Computed values

YScInN3 (space group P3m1) by DFT (PBEsol) → mean electron mass 0.46 electron masses
BiCl$_3$ (space group P6$_3$/m) by DFT (PBE) → mean electron mass 0.75 electron masses